r2SCAN+rVV10 gives bis(hexafluoroacetylacetonato)copper adsorbed on a full inhibitor layer of (dimethylamino)trimethylsilane (bound by SiMe3(NMe2) + H* → SiC3H9* + C2H7N; 2.8 per nm²), less one molecule per cell, on a-SiO2 with a surface OH coverage of 4.1 per nm² (supercell area of 1.45 nm²) (remark: one patch of a glass that a learned potential made; the slab has a lower form) a shortest copper–hydrogen distance, from the molecule to an inhibitor of 2.55 angstrom, a h(Cu) of the precursor above the uppermost heavy atom of the unperturbed layer of 1.8 angstrom and a sum of the Bader net atomic charges over the adsorbed molecule of -0.06 e.